First-principles data

compound  symmetry  system  theory  remark  CBM depth below vacuum [eV]
SnGe2SeTe2  Cm  (010) surface, 8.4 Å film  optB86b-vdW  -  4.32
CdCN2  R-3m  (11-20) surface, 8.8 Å film  GAM  -  2.75
Cd3 S1 Te2(010) surface  No. 44  13.3 Å thick  r2SCAN  -  4.11
CoC4N2H4Cl2  -  silicon substituting for carbon in a sheet, 1/8 substitution  HSE06  doubtful: the run may have ended in a false, metastable or unconverged electronic or spin state  3.83